First-principles data

We ran PBEsol on FePd₂Pt [P4/mmm] and found that its magnetic moment is 1.07 Bohr magnetons per atom.
We ran r²SCAN+rVV10 on CuFeSe2 [P-4m2] (on the lattice of MnFeSe2) and found that its magnetic moment is 0.95 Bohr magnetons per atom.
We ran r²SCAN on Mn₃Pt₂ [P4/mmm] (uniaxially strained by +2% along [100], zero transverse strain) (remark: not the ground state) and found that its magnetic moment is 2.58 Bohr magnetons per atom.
When TaCrSiC3 [P3m1] is calculated with r²SCAN+SOC, the magnetic moment is 0.40 Bohr magnetons per atom.
We ran TASK on Fe₃Rh₄Ge [P4/mmm] (8 GPa) and found that its magnetic moment is 1.62 Bohr magnetons per atom.
We ran HISS on Cu2CdVS2Se2 [Fmm2] (on the lattice of Cu2CdSnS2Se2) and found that its magnetic moment is 0.12 Bohr magnetons per atom.
When CoPt4 [I4/m] is calculated with rVV10, the magnetic moment is 0.63 Bohr magnetons per atom.
When V₄SiTe₈ [F-43m] is calculated with HSE06, the magnetic moment is 0.61 Bohr magnetons per atom.